Calculated properties

1. GaNi6Si in Fm-3m, double counting: fixed, bands: r2scan, kelvin: 600: r2SCAN+DMFT at 600 K with a fixed double counting relative change in resistivity for a tenfold reduction in the assumed scattering rate 79 %